## [Sc(C$_2$H$_5$O$_7$P$_2$)(H$_2$O)$_4$] in water, pentagonal bipyramidal, singlet, ligand bound by 3 phosphoryl O, protonated at alcohol O and phosphoryl O; ligand, in any protonation state: 1-hydroxyethane-1,1-diphosphonate
ωB97M-V/SMD//B3LYP-D4 with no outer waters results
intrinsic atomic orbital charge on Sc: 1.38 e
intrinsic atomic orbital charge on the 1-hydroxyethane-1,1-diphosphonate ligand: -2.10 e
mean intrinsic atomic orbital charge per water ligand: 0.18 e
intrinsic atomic orbital charge on the most positive H: 0.442 e